Compound; Symmetry; Functional; Remark; Result
Be₂CuGaTe₄; I-42m, tetragonal; SevenNet-l3i5 (machine-learned potential); -; "shear modulus (Hill average) 22.89 GPa; Young's modulus (Hill average) 58.95 GPa; elastic constant C11 63.91 GPa; elastic constant C12 37.11 GPa; elastic constant C13 35.99 GPa; elastic constant C33 70.61 GPa"
Cd₃Zn₂STe₄; Cm, monoclinic; PBEsol; -; "shear modulus (Hill average) 18.19 GPa; Young's modulus (Hill average) 48.41 GPa; Poisson's ratio (Hill average) 0.331; longitudinal speed of sound in a polycrystal 3.552 km/s; transverse speed of sound in a polycrystal 1.787 km/s"
LaRuMnSi₂; I-4m2, tetragonal; LDA; doubtful; "shear modulus (Hill average) 62.87 GPa; Young's modulus (Hill average) 163.4 GPa; elastic constant C11 224.8 GPa; elastic constant C12 104.5 GPa; elastic constant C13 109.7 GPa; elastic constant C33 150.4 GPa"
Al₄Se₃S₂; C2/m, monoclinic; PET-OMat-S (machine-learned potential); -; "shear modulus (Hill average) 33.86 GPa; Young's modulus (Hill average) 84.35 GPa; Poisson's ratio (Hill average) 0.246; longitudinal speed of sound in a polycrystal 5.160 km/s; transverse speed of sound in a polycrystal 2.996 km/s; elastic Debye temperature 364.6 K"